Computed values

[HSE06] amorphous Hf2Si2O5N2, Os on Hf's site, mean over sites (remark: this method failed its lab check in oxides; a learned potential made the glass): transition level above valence band (+2/+1) = 1.13 eV, transition level below conduction band (+2/+1) = 3.26 eV, transition level above valence band (+1/0) = 1.88 eV, transition level below conduction band (+1/0) = 2.51 eV, transition level above valence band (0/-1) = 2.50 eV, transition level below conduction band (0/-1) = 1.89 eV
[HSE06] amorphous WO3, F on O's site, mean over sites (remark: this method failed its lab check; a learned potential made the glass; the carrier often lies away from the defect): transition level above valence band (0/-1) = 3.37 eV, transition level below conduction band (0/-1) = 0.39 eV, transition level above valence band (+1/-1) = 3.41 eV, transition level below conduction band (+1/-1) = 0.35 eV